Simulation summary

Within DFT-r2SCAN, BiNi2S [P-6m2, hexagonal] (remark: the magnetic order is undecided) is found to have a maximum local moment m_max of 0.21 μ_B, a saturation magnetisation μ_0M_s of 0.08 T, a magnitude of the spin polarization at the Fermi level of 21 % and an energetic preference for ferromagnetism over the lowest-lying alternative ordering of 2 meV per magnetic atom. Au11Mn3 [C2/m, monoclinic] was studied in DFT-r2SCAN, where its maximum local moment m_max equals 4.31 μ_B, its saturation magnetisation μ_0M_s equals 0.00 T, its magnitude of the spin polarization at the Fermi level equals 0.00 % and its energetic preference for ferromagnetism over the lowest-lying alternative ordering equals -8 meV per magnetic atom.